First-principles data

When the complex formed by iron incorporated on the gallium sublattice and interstitial nitrogen in GaN (charge -1, spin 3/2, about Cs symmetry, nucleus: Fe with 5 N at 1.91 to 2.10 Å, part of the defect and with the most spin) is calculated with DD-PBE0 on HSE06 geometries (remark: transition-metal guests' couplings missed their lab check; the orbital term is left out, and may be large), the isotropic ⁵⁷Fe hyperfine coupling a is -13.9 MHz and the axial ⁵⁷Fe hyperfine coupling b (A∥ = a + 2b) is -7.36 MHz.